Computed values

formula, symmetry, case, theory, formation energy from the elements [eV per atom]
monoclinic Ni4Si3Ge, Pm, -, PET-OMat-S (machine-learned potential), -0.4
rhombohedral Sb2Se3, R-3m, "sheet, 1 layer", PET-MAD-S 1.6+D3(BJ) (machine-learned potential), -0.2